First-principles data

Task: estimate the r2SCAN result for NaB2PO6 in P43.
Answer: mass per unit volume 2.88 g/cm³, decomposition energy (negative if stable) 102 meV atom⁻¹ and cohesive energy per atom 5.80 eV atom⁻¹

Task: estimate the r2SCAN result for LiAlSi in P-6m2.
Answer: mass per unit volume 2.14 g/cm³, cohesive energy per atom 3.30 eV atom⁻¹ and density of states at the Fermi level 0.272 per eV per atom

As measured, K2PtCl6 (Fm-3m) has a density of 3.5 g/cm³.
Q: What does r²SCAN+rVV10 give for antifluorite K₂PtCl₆?
A: The mass per unit volume is 3.58 g/cm³, the decomposition energy (negative if stable) is -145 meV atom⁻¹ and the cohesive energy per atom is 3.28 eV atom⁻¹.

Task: estimate the r²SCAN+rVV10 result for Tl₄CaI₂Br₄ in P4/mnc.
Answer: mass per unit volume 6.32 g/cm³, decomposition energy (negative if stable) 47 meV atom⁻¹ and cohesive energy per atom 3.06 eV atom⁻¹

Experiment gives LaC2 (I4/mmm) a density of 5290 kg/m³ (CaC2 type).
Task: estimate the r2SCAN result for tetragonal LaC₂ in I4/mmm.
Answer: mass per unit volume 5.26 g/cm³, decomposition energy (negative if stable) -16 meV atom⁻¹, cohesive energy per atom 6.71 eV atom⁻¹ and density of states at the Fermi level 0.33 per eV per atom

Q: What does r2SCAN give for ZnHfZrN₃ in R3m?
A: The mass per unit volume is 8.64 g/cm³, the decomposition energy (negative if stable) is 98 meV atom⁻¹, the cohesive energy per atom is 6.01 eV atom⁻¹ and the density of states at the Fermi level is 0.14 per eV per atom.

Task: estimate the r²SCAN+rVV10 result for Na3Cu3P2 in P-3m1.
Answer: mass per unit volume 3.06 g/cm³, decomposition energy (negative if stable) 117 meV atom⁻¹ and cohesive energy per atom 3.13 eV atom⁻¹

Task: estimate the r²SCAN+rVV10 result for K₂Ni₃Te₄ in Fmmm.
Answer: mass per unit volume 5.24 g/cm³, decomposition energy (negative if stable) 51 meV atom⁻¹ and cohesive energy per atom 3.45 eV atom⁻¹

Q: What does r2SCAN give for SrPdBi in Pnma?
A: The mass per unit volume is 8.43 g/cm³, the decomposition energy (negative if stable) is -22 meV atom⁻¹, the cohesive energy per atom is 3.55 eV atom⁻¹ and the density of states at the Fermi level is 0.57 per eV per atom.

As measured, TiGe (orthorhombic, Pmm2) has a density of 5.86 g/cm³.
Task: estimate the r²SCAN+rVV10 result for TiGe in Pnma (ISPIN = 1).
Answer: mass per unit volume 6.33 g/cm³, cohesive energy per atom 5.15 eV atom⁻¹ and density of states at the Fermi level 0.21 per eV per atom

Q: What does r²SCAN+rVV10 give for Ga₂SnI₄ in C2/m?
A: The mass per unit volume is 5.07 g/cm³ and the cohesive energy per atom is 2.58 eV atom⁻¹.

Experimentally, CsPbF3 (Pm-3m) has a density of 6 g/cm³.
Q: What does r²SCAN+rVV10 give for rhombohedral CsPbF₃?
A: The mass per unit volume is 6.15 g/cm³, the decomposition energy (negative if stable) is 8 meV atom⁻¹ and the cohesive energy per atom is 4.05 eV atom⁻¹.

Q: What does r2SCAN give for Pb₅Al₃F₁₉ phase V?
A: The mass per unit volume is 6.62 g/cm³, the decomposition energy (negative if stable) is 2 meV atom⁻¹, the cohesive energy per atom is 4.70 eV atom⁻¹ and the density of states at the Fermi level is 0.00 per eV per atom.

Task: estimate the r²SCAN+rVV10 result for LuZrTcZn in P4mm.
Answer: mass per unit volume 9.47 g/cm³, decomposition energy (negative if stable) 37 meV atom⁻¹, cohesive energy per atom 5.08 eV atom⁻¹ and density of states at the Fermi level 0.68 per eV per atom

Task: estimate the r2SCAN result for NaMgH₃ in R3̄c.
Answer: mass per unit volume 1.51 g/cm³ and cohesive energy per atom 2.25 eV atom⁻¹

Q: What does r2SCAN give for BiAuO2 in C2/c?
A: The mass per unit volume is 9.51 g/cm³ and the cohesive energy per atom is 3.62 eV atom⁻¹.